Relaxed structures from a DFT study of these cases:
- RuO4 adsorbed on a full inhibitor layer of (dimethylamino)dimethyl(octyl)silane (bound by SiMe2(nOct)(NMe2) → SiC12H28N* + ½ H2; 1.9 per nm²) on bare Ru(0001)
- the reaction RuO4 → RuO3* + O* at a full inhibitor layer of (dimethylamino)dimethyl(octyl)silane (bound by SiMe2(nOct)(NMe2) → SiC12H28N* + ½ H2; 1.9 per nm²) on bare Ru(0001)
- RuO4 adsorbed on a full inhibitor layer of (dimethylamino)dimethyl(octyl)silane (bound by SiMe2(nOct)(NMe2) → SiC12H28N* + ½ H2; 1.9 per nm²), less one molecule per cell, on bare Ru(0001)
- the reaction RuO4 → RuO3* + O* at a full inhibitor layer of (dimethylamino)dimethyl(octyl)silane (bound by SiMe2(nOct)(NMe2) → SiC12H28N* + ½ H2; 1.9 per nm²), less one molecule per cell, on bare Ru(0001)

They can include metastable forms and reference structures, such as a clean host or a free molecule. Learned potentials proposed many of the starting structures, and made any amorphous part.

A slab (C24H56N2O4Ru101Si2), relaxed in r2SCAN+rVV10 with the first 50 atoms held:
189
Lattice="13.485 0 0 -6.7425 11.6784 0 0 0 27.5" pbc="T T F"
Ru 0 1.557 6
Ru 2.697 1.557 6
Ru 5.394 1.557 6
Ru 8.091 1.557 6
Ru 10.788 1.557 6
Ru -1.349 3.893 6
Ru 1.348 3.893 6
Ru 4.045 3.893 6
Ru 6.742 3.893 6
Ru 9.439 3.893 6
Ru -2.697 6.229 6
Ru 0 6.229 6
Ru 2.697 6.229 6
Ru 5.394 6.229 6
Ru 8.091 6.229 6
Ru -4.046 8.564 6
Ru -1.349 8.564 6
Ru 1.348 8.564 6
Ru 4.045 8.564 6
Ru 6.742 8.564 6
Ru -5.394 10.9 6
Ru -2.697 10.9 6
Ru 0 10.9 6
Ru 2.697 10.9 6
Ru 5.394 10.9 6
Ru 1.348 0.779 8.126
Ru 4.045 0.779 8.126
Ru 6.742 0.779 8.126
Ru 9.439 0.779 8.126
Ru 12.136 0.779 8.126
Ru 0 3.114 8.126
Ru 2.697 3.114 8.126
Ru 5.394 3.114 8.126
Ru 8.091 3.114 8.126
Ru 10.788 3.114 8.126
Ru -1.349 5.45 8.126
Ru 1.348 5.45 8.126
Ru 4.045 5.45 8.126
Ru 6.742 5.45 8.126
Ru 9.439 5.45 8.126
Ru -2.697 7.786 8.126
Ru 0 7.786 8.126
Ru 2.697 7.786 8.126
Ru 5.394 7.786 8.126
Ru 8.091 7.786 8.126
Ru -4.046 10.121 8.126
Ru -1.349 10.121 8.126
Ru 1.348 10.121 8.126
Ru 4.045 10.121 8.126
Ru 6.742 10.121 8.126
Ru 5.397 1.549 10.226
Ru 9.438 3.9 10.215
Ru 0.011 6.214 10.246
Ru 2.701 6.225 10.234
Ru 1.362 8.561 10.237
Ru 4.064 8.574 10.209
Ru -2.702 10.881 10.227
Ru 2.698 10.892 10.24
Ru 5.389 10.906 10.241
Ru -0.007 1.567 10.257
Ru 2.692 1.55 10.258
Ru 8.1 1.576 10.268
Ru 10.784 1.55 10.263
Ru -1.337 3.899 10.259
Ru 1.348 3.896 10.257
Ru 4.029 3.9 10.267
Ru 6.752 3.904 10.26
Ru -2.709 6.237 10.276
Ru 5.387 6.238 10.261
Ru 8.09 6.228 10.265
Ru -4.05 8.564 10.252
Ru -1.358 8.576 10.262
Ru 6.747 8.562 10.254
Ru -5.396 10.894 10.267
Ru -0.013 10.896 10.253
Ru 1.324 0.744 12.291
Ru 6.714 0.75 12.303
Ru 4.025 0.807 12.302
Ru 12.13 0.759 12.281
Ru 2.709 3.091 12.313
Ru 5.369 3.104 12.301
Ru 10.855 3.092 12.309
Ru 4.075 5.442 12.323
Ru -1.342 5.484 12.29
Ru 6.691 5.483 12.301
Ru -2.719 7.764 12.301
Ru 0.022 7.778 12.294
Ru 2.656 7.78 12.308
Ru 5.393 7.797 12.306
Ru 8.097 7.775 12.309
Ru -4.079 10.127 12.291
Ru 1.369 10.113 12.273
Ru 4.036 10.108 12.283
Ru 6.738 10.12 12.309
Ru 9.478 0.714 12.383
Ru -0.047 3.094 12.396
Ru 8.033 3.145 12.384
Ru 9.437 5.565 12.364
Ru -1.374 10.13 12.386
Ru 1.321 5.451 12.537
O 9.519 3.957 13.481
C 1.5 7.071 13.818
C 4.306 1.917 14.072
H 0.43 7.487 14.07
O 6.571 0.696 14.287
H 5.179 2.621 14.25
O 9.458 0.89 14.358
H 3.822 5.756 14.381
H 5.127 7.953 14.446
Ru 7.975 1.912 14.622
H 3.442 2.397 14.556
N -0.139 3.005 14.609
H 1.58 1.783 14.653
Si 0.723 4.64 14.71
H -2.138 8.258 14.725
H 6.47 10.189 14.689
N -1.44 10.251 14.665
H 0.042 0.917 14.802
H 1.946 7.148 14.815
H -3.425 9.479 14.793
H 0.701 10.357 14.796
H 11.482 2.039 14.861
H -2.085 3.806 14.923
C 0.582 1.827 15.09
H 6.323 5.924 15.132
H -1.402 6.022 15.089
C -2.415 9.243 15.129
Si 4.872 0.357 15.18
C -1.487 2.942 15.201
H 4.574 4.358 15.18
H -0.023 8.786 15.201
H -4.389 11.429 15.183
C 4.248 5.385 15.35
C -0.144 9.862 15.28
H 4.125 10.279 15.418
C 5.239 7.727 15.537
O 7.827 3.204 15.697
C -0.53 5.697 15.667
C 5.448 6.24 15.72
H 7.328 8.178 15.71
C 6.262 10.05 15.771
C 3.125 0.033 15.904
H 2.543 3.371 15.905
H 11.649 0.062 15.973
H -0.033 6.596 16.042
H 4.282 8.042 15.965
C 2.039 4.327 16.065
H 9.485 6.474 16.135
C 6.375 8.566 16.095
C 4.904 10.656 16.088
H 0.679 1.834 16.184
H -2.418 9.16 16.225
H -1.415 2.901 16.297
H -0.126 10.121 16.345
H 7.058 10.595 16.29
H 2.816 0.968 16.38
C 3.121 5.364 16.377
H -0.897 5.149 16.537
H 2.692 6.363 16.514
H 10.049 4.889 16.641
H 5.441 2.93 16.652
H -3.598 10.956 16.693
H 6.797 0.698 16.755
C 5.706 0.782 16.842
H 5.706 6.044 16.767
H 1.421 4.177 16.962
C 9.667 5.844 17.011
H 4.603 10.43 17.116
H 7.657 5.17 17.152
H 6.402 8.429 17.184
H 3.579 5.108 17.342
C 5.385 2.161 17.432
H 5.409 0.014 17.569
H -3.033 6.315 17.611
H 4.358 2.184 17.816
C 8.396 5.621 17.815
H 7.373 2.502 18.084
H 7.983 6.582 18.147
H 5.888 4.621 18.285
C 6.375 2.549 18.528
H 8.989 3.75 18.673
C 8.604 4.714 19.023
C 6.143 3.941 19.104
H 6.355 1.802 19.331
H 9.388 5.136 19.663
H 5.268 3.927 19.764
C 7.343 4.506 19.869
H 7.057 5.467 20.312
H 7.581 3.842 20.707

A slab (C24H56N2O4Ru101Si2), relaxed in r2SCAN+rVV10 with the first 50 atoms held:
189
Lattice="13.485 0 0 -6.7425 11.6784 0 0 0 27.5" pbc="T T F"
Ru 0 1.557 6
Ru 2.697 1.557 6
Ru 5.394 1.557 6
Ru 8.091 1.557 6
Ru 10.788 1.557 6
Ru -1.349 3.893 6
Ru 1.348 3.893 6
Ru 4.045 3.893 6
Ru 6.742 3.893 6
Ru 9.439 3.893 6
Ru -2.697 6.229 6
Ru 0 6.229 6
Ru 2.697 6.229 6
Ru 5.394 6.229 6
Ru 8.091 6.229 6
Ru -4.046 8.564 6
Ru -1.349 8.564 6
Ru 1.348 8.564 6
Ru 4.045 8.564 6
Ru 6.742 8.564 6
Ru -5.394 10.9 6
Ru -2.697 10.9 6
Ru 0 10.9 6
Ru 2.697 10.9 6
Ru 5.394 10.9 6
Ru 1.348 0.779 8.126
Ru 4.045 0.779 8.126
Ru 6.742 0.779 8.126
Ru 9.439 0.779 8.126
Ru 12.136 0.779 8.126
Ru 0 3.114 8.126
Ru 2.697 3.114 8.126
Ru 5.394 3.114 8.126
Ru 8.091 3.114 8.126
Ru 10.788 3.114 8.126
Ru -1.349 5.45 8.126
Ru 1.348 5.45 8.126
Ru 4.045 5.45 8.126
Ru 6.742 5.45 8.126
Ru 9.439 5.45 8.126
Ru -2.697 7.786 8.126
Ru 0 7.786 8.126
Ru 2.697 7.786 8.126
Ru 5.394 7.786 8.126
Ru 8.091 7.786 8.126
Ru -4.046 10.121 8.126
Ru -1.349 10.121 8.126
Ru 1.348 10.121 8.126
Ru 4.045 10.121 8.126
Ru 6.742 10.121 8.126
Ru 5.38 1.54 10.232
Ru 8.094 1.551 10.24
Ru 10.789 1.556 10.245
Ru 6.74 3.899 10.246
Ru 9.446 3.898 10.208
Ru 0.001 6.213 10.248
Ru 2.697 6.228 10.236
Ru 1.358 8.559 10.245
Ru 4.06 8.569 10.207
Ru 6.747 8.56 10.249
Ru 2.697 10.89 10.249
Ru 5.39 10.903 10.243
Ru -0.013 1.561 10.258
Ru 2.699 1.554 10.259
Ru -1.336 3.9 10.256
Ru 1.342 3.895 10.25
Ru 4.027 3.897 10.271
Ru -2.711 6.234 10.278
Ru 5.388 6.237 10.253
Ru 8.093 6.223 10.265
Ru -4.049 8.567 10.26
Ru -1.362 8.57 10.271
Ru -5.394 10.896 10.258
Ru -2.7 10.888 10.251
Ru -0.022 10.895 10.265
Ru 12.131 0.74 12.279
Ru 1.331 0.757 12.286
Ru 4.036 0.797 12.329
Ru 6.755 0.83 12.285
Ru 2.694 3.128 12.296
Ru 5.4 3.13 12.278
Ru 8.038 3.103 12.342
Ru 10.764 3.134 12.284
Ru 4.075 5.441 12.324
Ru -1.368 5.466 12.303
Ru 6.694 5.508 12.295
Ru 9.425 5.454 12.349
Ru -2.736 7.758 12.304
Ru 0.015 7.771 12.3
Ru 2.658 7.774 12.318
Ru 5.397 7.801 12.29
Ru 8.085 7.785 12.31
Ru -4.079 10.113 12.307
Ru 1.347 10.125 12.29
Ru 4.054 10.085 12.289
Ru 6.726 10.097 12.294
Ru 9.474 0.723 12.371
Ru -0.05 3.074 12.38
Ru -1.369 10.126 12.398
Ru 1.317 5.445 12.535
O 9.393 3.753 13.786
C 1.516 7.054 13.834
O 7.09 2.213 13.934
H 0.472 7.502 14.101
O 9.43 0.775 14.293
C 4.245 1.272 14.387
H 1.638 1.616 14.439
H 3.875 5.799 14.456
H 5.139 1.864 14.615
N -0.069 2.866 14.578
H 0.795 9.781 14.584
Si 0.771 4.521 14.678
H -4.559 10.172 14.738
N -1.302 10.157 14.696
H 0.102 0.778 14.774
H 3.4 1.845 14.775
H 1.986 7.097 14.822
H 11.597 1.837 14.873
H 4.196 8.221 14.926
H -2.645 8.518 14.899
H 0.357 11.481 14.876
C 0.687 1.681 14.984
H -2.017 3.606 14.979
H -0.937 8.103 15.024
Ru 8.711 2.321 15.053
C 0.091 10.45 15.109
H 4.8 10.731 15.108
C -1.391 2.752 15.221
H -1.353 5.84 15.181
H 6.103 6.617 15.222
H 4.816 4.576 15.323
C -1.678 8.85 15.285
Si -2.437 11.409 15.397
C 4.276 5.521 15.461
H 2.786 3.337 15.58
H 6.48 9.028 15.575
C -4.103 10.598 15.645
C -0.458 5.517 15.723
C 2.162 4.162 15.933
C 5.241 6.614 15.904
C 4.626 8.009 15.92
H -4.804 11.345 16.024
H 0.92 1.696 16.059
H 0.041 6.413 16.102
H 0.229 10.281 16.184
C 5.041 10.516 16.161
H -1.28 2.683 16.312
C 5.624 9.107 16.26
C 3.099 5.28 16.399
H -1.731 8.913 16.382
H -4.055 9.798 16.387
H 5.817 11.235 16.448
H -0.781 4.937 16.591
H 2.545 6.208 16.576
H 3.791 8.04 16.628
H 2.949 10.178 16.637
O 8.725 2.523 16.711
H 1.616 3.768 16.804
H 5.948 0.712 16.924
H 5.634 6.367 16.899
H 10.248 0.125 16.999
C 3.799 10.752 17.011
C 4.991 0.2 17.089
H 3.586 1.862 17.153
H 6.019 8.942 17.271
H 3.521 5.004 17.373
H -1.524 11.009 17.717
C 4.056 1.154 17.848
H 3.971 10.46 18.052
H 3.234 0.588 18.303
H 5.562 2.556 18.418
C 4.786 1.964 18.915
H 3.209 3.427 19.046
H 5.828 4.654 18.995
H 7.232 6.8 19.044
H 4.419 5.619 19.39
H 5.814 7.74 19.503
H 5.315 1.284 19.593
C 3.868 2.872 19.726
C 5.231 5.028 19.834
C 6.634 7.134 19.896
H 3.21 2.25 20.343
H 7.262 7.781 20.511
C 4.626 3.863 20.611
C 6.1 5.946 20.684
H 5.42 3.331 21.148
H 6.934 5.369 21.097
H 3.955 4.264 21.377
H 5.519 6.302 21.543

A slab (C24H56N2Ru100Si2), relaxed in r2SCAN+rVV10 with the first 50 atoms held:
184
Lattice="13.485 0 0 -6.7425 11.6784 0 0 0 27.5" pbc="T T F"
Ru 0 1.557 6
Ru 2.697 1.557 6
Ru 5.394 1.557 6
Ru 8.091 1.557 6
Ru 10.788 1.557 6
Ru -1.349 3.893 6
Ru 1.348 3.893 6
Ru 4.045 3.893 6
Ru 6.742 3.893 6
Ru 9.439 3.893 6
Ru -2.697 6.229 6
Ru 0 6.229 6
Ru 2.697 6.229 6
Ru 5.394 6.229 6
Ru 8.091 6.229 6
Ru -4.046 8.564 6
Ru -1.349 8.564 6
Ru 1.348 8.564 6
Ru 4.045 8.564 6
Ru 6.742 8.564 6
Ru -5.394 10.9 6
Ru -2.697 10.9 6
Ru 0 10.9 6
Ru 2.697 10.9 6
Ru 5.394 10.9 6
Ru 1.348 0.779 8.126
Ru 4.045 0.779 8.126
Ru 6.742 0.779 8.126
Ru 9.439 0.779 8.126
Ru 12.136 0.779 8.126
Ru 0 3.114 8.126
Ru 2.697 3.114 8.126
Ru 5.394 3.114 8.126
Ru 8.091 3.114 8.126
Ru 10.788 3.114 8.126
Ru -1.349 5.45 8.126
Ru 1.348 5.45 8.126
Ru 4.045 5.45 8.126
Ru 6.742 5.45 8.126
Ru 9.439 5.45 8.126
Ru -2.697 7.786 8.126
Ru 0 7.786 8.126
Ru 2.697 7.786 8.126
Ru 5.394 7.786 8.126
Ru 8.091 7.786 8.126
Ru -4.046 10.121 8.126
Ru -1.349 10.121 8.126
Ru 1.348 10.121 8.126
Ru 4.045 10.121 8.126
Ru 6.742 10.121 8.126
Ru 10.787 1.549 10.245
Ru -0.009 1.56 10.249
Ru 5.382 1.552 10.211
Ru 8.097 1.562 10.236
Ru -1.342 3.902 10.248
Ru 1.342 3.892 10.241
Ru -0.004 6.208 10.242
Ru 2.698 6.226 10.238
Ru 1.361 8.563 10.238
Ru 4.061 8.568 10.205
Ru 2.697 1.558 10.258
Ru 4.03 3.897 10.267
Ru 6.735 3.892 10.259
Ru 9.427 3.895 10.256
Ru -2.702 6.235 10.258
Ru 5.392 6.236 10.254
Ru 8.085 6.226 10.257
Ru -4.05 8.563 10.258
Ru -1.361 8.574 10.27
Ru 6.744 8.56 10.251
Ru -5.392 10.899 10.257
Ru -2.695 10.895 10.263
Ru -0.008 10.892 10.259
Ru 2.703 10.893 10.251
Ru 5.394 10.899 10.252
Ru 12.106 0.735 12.28
Ru 1.362 0.754 12.288
Ru 6.756 0.8 12.282
Ru 9.445 0.771 12.292
Ru 2.689 3.124 12.308
Ru 5.365 3.12 12.325
Ru 8.117 3.136 12.299
Ru 10.751 3.112 12.285
Ru 4.091 5.441 12.31
Ru 6.73 5.446 12.309
Ru -1.405 5.456 12.296
Ru 9.436 5.452 12.307
Ru -2.721 7.769 12.305
Ru 0.015 7.758 12.304
Ru 2.666 7.766 12.332
Ru 5.371 7.789 12.293
Ru 8.089 7.777 12.314
Ru -4.062 10.126 12.299
Ru 4.038 10.107 12.298
Ru 6.744 10.111 12.302
Ru 1.385 10.153 12.293
Ru 4.05 0.775 12.351
Ru -0.043 3.063 12.384
Ru -1.349 10.114 12.406
Ru 1.323 5.448 12.506
C 1.499 7.035 13.822
C 5.332 1.368 13.971
H 6.49 1.18 14.083
H 0.421 7.411 14.102
H 5.261 2.414 14.374
N -0.222 2.937 14.565
Si 0.875 4.427 14.623
H 1.27 1.448 14.696
H 11.249 2.308 14.692
H 0.742 9.25 14.732
H -2.01 4.072 14.767
H 1.977 7.089 14.805
H 7.947 7.959 14.793
N -1.133 10.243 14.755
H 0.849 11.015 14.754
H -0.397 0.862 14.876
H 2.962 3.05 14.882
H 3.784 5.404 14.929
H 7.072 10.249 14.882
H -1.383 8.168 15.047
C 0.289 1.683 15.12
C -1.589 3.113 15.076
H -2.884 9.092 15.074
C 0.294 10.157 15.143
H -4.22 11.139 15.127
Si 4.926 0.15 15.332
H 6.557 5.804 15.304
H 5.749 9.177 15.319
C -1.839 9.103 15.382
C 2.446 3.807 15.499
H -0.936 5.898 15.623
C 6.732 9.529 15.64
H 5.366 7.03 15.671
H 6.997 2.277 15.84
C 7.728 8.391 15.788
C 3.437 4.911 15.854
C -3.572 11.58 15.887
H 5.233 3.744 15.985
C 0.002 5.454 15.963
C 6.146 6.408 16.126
H 2.762 0.876 16.165
H 0.381 1.743 16.215
H -1.602 3.061 16.171
H -4.805 8.789 16.152
H 0.41 10.13 16.234
H 7.946 0.891 16.296
H 0.64 6.265 16.319
H 2.139 3.289 16.421
H 2.938 5.691 16.444
H -1.776 9.149 16.48
C 7.144 1.55 16.647
H 8.582 3.791 16.595
C 4.64 4.399 16.636
H 6.611 10.075 16.582
C 7.254 7.275 16.71
H -0.222 4.814 16.822
H -3.592 10.951 16.783
C 5.85 0.761 16.872
H 8.099 6.625 16.963
H 9.673 2.57 17.21
H -3.065 5.355 17.194
C 5.54 5.497 17.186
H 5.122 1.424 17.361
C 8.83 3.212 17.496
H 4.283 3.773 17.464
H -0.733 11.621 17.586
H 6.914 7.715 17.658
H 6.355 5.037 17.756
C 7.639 2.332 17.86
H 4.976 6.106 17.904
H -2.128 4.187 18.102
H -3.432 7.686 18.135
H 6.82 2.954 18.241
C 10.549 4.922 18.196
C 9.277 4.177 18.588
H 7.909 1.647 18.673
H 8.467 4.886 18.793
H -1.477 6.324 18.904
C -3.397 7.252 19.139
C -2.498 6.021 19.16
H 9.062 7.012 19.424
H 9.451 3.631 19.524
H -3.036 8.02 19.824
H -2.451 5.614 20.177

A slab (C24H56N2O4Ru101Si2), relaxed in r2SCAN+rVV10 with the first 50 atoms held:
189
Lattice="13.485 0 0 -6.7425 11.6784 0 0 0 27.5" pbc="T T F"
Ru 0 1.557 6
Ru 2.697 1.557 6
Ru 5.394 1.557 6
Ru 8.091 1.557 6
Ru 10.788 1.557 6
Ru -1.349 3.893 6
Ru 1.348 3.893 6
Ru 4.045 3.893 6
Ru 6.742 3.893 6
Ru 9.439 3.893 6
Ru -2.697 6.229 6
Ru 0 6.229 6
Ru 2.697 6.229 6
Ru 5.394 6.229 6
Ru 8.091 6.229 6
Ru -4.046 8.564 6
Ru -1.349 8.564 6
Ru 1.348 8.564 6
Ru 4.045 8.564 6
Ru 6.742 8.564 6
Ru -5.394 10.9 6
Ru -2.697 10.9 6
Ru 0 10.9 6
Ru 2.697 10.9 6
Ru 5.394 10.9 6
Ru 1.348 0.779 8.126
Ru 4.045 0.779 8.126
Ru 6.742 0.779 8.126
Ru 9.439 0.779 8.126
Ru 12.136 0.779 8.126
Ru 0 3.114 8.126
Ru 2.697 3.114 8.126
Ru 5.394 3.114 8.126
Ru 8.091 3.114 8.126
Ru 10.788 3.114 8.126
Ru -1.349 5.45 8.126
Ru 1.348 5.45 8.126
Ru 4.045 5.45 8.126
Ru 6.742 5.45 8.126
Ru 9.439 5.45 8.126
Ru -2.697 7.786 8.126
Ru 0 7.786 8.126
Ru 2.697 7.786 8.126
Ru 5.394 7.786 8.126
Ru 8.091 7.786 8.126
Ru -4.046 10.121 8.126
Ru -1.349 10.121 8.126
Ru 1.348 10.121 8.126
Ru 4.045 10.121 8.126
Ru 6.742 10.121 8.126
Ru 5.38 1.541 10.221
Ru 10.784 1.542 10.241
Ru -0.01 1.558 10.249
Ru 8.087 1.554 10.25
Ru -1.341 3.901 10.249
Ru 1.345 3.893 10.239
Ru 4.026 3.894 10.245
Ru -2.687 6.245 10.219
Ru -0.001 6.2 10.236
Ru 2.684 6.238 10.23
Ru 5.388 6.24 10.248
Ru 8.096 6.223 10.235
Ru 1.362 8.57 10.231
Ru 4.053 8.573 10.206
Ru 2.695 1.554 10.253
Ru 6.741 3.888 10.257
Ru 9.411 3.891 10.262
Ru -4.055 8.565 10.264
Ru -1.356 8.581 10.263
Ru 6.761 8.559 10.259
Ru -5.392 10.901 10.261
Ru -2.699 10.897 10.268
Ru -0.011 10.893 10.263
Ru 2.7 10.899 10.261
Ru 5.394 10.898 10.251
Ru 12.114 0.728 12.278
Ru 1.356 0.765 12.286
Ru 6.716 0.813 12.303
Ru 9.449 0.76 12.291
Ru 2.666 3.105 12.297
Ru 10.79 3.097 12.271
Ru 5.346 3.168 12.33
Ru 4.09 5.428 12.326
Ru 9.514 5.439 12.311
Ru -1.38 5.452 12.282
Ru 0.011 7.748 12.279
Ru -2.699 7.774 12.295
Ru 2.66 7.759 12.33
Ru 5.327 7.854 12.28
Ru -4.079 10.114 12.307
Ru 4.033 10.119 12.302
Ru 6.739 10.111 12.305
Ru 1.372 10.157 12.299
Ru 4.079 0.801 12.352
Ru -0.024 3.062 12.388
Ru 8.125 3.092 12.402
Ru 8.058 7.755 12.374
Ru -1.353 10.101 12.391
Ru 1.32 5.449 12.506
Ru 6.637 5.513 12.455
O 5.325 4.622 13.725
C 1.475 7.045 13.811
O 7.434 6.614 14.001
H 0.394 7.439 14.064
H 6.366 1.027 14.222
C 5.225 1.156 14.172
O 8.37 3.469 14.3
Ru 8.704 5.271 14.527
H 0.864 9.403 14.477
H 5.1 2.152 14.62
N -0.155 2.913 14.569
H 1.505 1.626 14.717
H 11.395 2.08 14.733
H -2.047 3.865 14.745
Si 0.835 4.476 14.66
N -1.178 10.013 14.702
H -4.387 10.774 14.697
H -0.075 0.816 14.805
H 1.917 7.112 14.808
H -1.254 7.903 14.939
H -2.831 8.688 14.891
H 6.384 9.535 14.871
H 3.089 3.385 14.976
C 0.486 1.711 15.104
C -1.533 2.962 15.082
C 0.248 10.053 15.115
H 0.648 11.065 15.052
H 3.435 5.852 15.184
H 5.543 7.02 15.307
C -1.805 8.787 15.254
H 3.968 9.764 15.31
H 4.678 11.363 15.39
Si -2.019 11.484 15.357
C 2.426 4.006 15.603
H -1.19 5.726 15.565
C -3.821 11.067 15.591
O 9.817 5.771 15.722
C -0.184 5.467 15.907
C 6.064 9.764 15.905
C 4.673 10.383 15.874
H 2.428 0.264 16.018
H 7.536 1.43 15.992
H 5.169 4.433 16.052
C 3.202 5.242 16.061
H 0.369 9.7 16.145
H 0.526 1.741 16.203
H -1.545 2.96 16.18
H 0.321 6.39 16.193
H 4.213 7.754 16.192
C 5.233 7.369 16.3
H -3.912 10.265 16.329
H 6.786 10.495 16.285
H -1.819 8.808 16.353
H 2.156 3.391 16.473
H 7.47 3.755 16.7
H 2.565 5.851 16.718
H 7.191 8.125 16.735
C 6.158 8.493 16.747
H -0.3 4.869 16.818
C 4.517 4.944 16.769
H 4.275 10.508 16.887
H 5.365 2.303 16.955
H 9.031 3.037 17.001
C 5.313 0.139 17.135
C 7.403 1.641 17.06
C 7.987 3.025 17.334
C 5.224 6.2 17.284
C 5.935 1.509 17.448
H 6.257 5.942 17.546
H -0.749 11.028 17.474
H 7.985 0.881 17.601
H 4.346 4.254 17.604
H 4.413 0.015 17.748
H 5.931 8.75 17.792
H 8.538 5.49 18.246
H 4.752 6.535 18.217
H 5.84 1.698 18.522
C 7.915 3.498 18.781
H 9.822 4.47 18.837
H 6.874 3.711 19.046
C 8.774 4.738 19.01
H 8.248 2.698 19.456
H 7.15 6.86 19.874
C 8.623 5.36 20.396
H 6.444 5.372 20.496
C 7.285 6.06 20.607
H 9.429 6.084 20.552
H 8.759 4.584 21.158
H 7.219 6.503 21.602
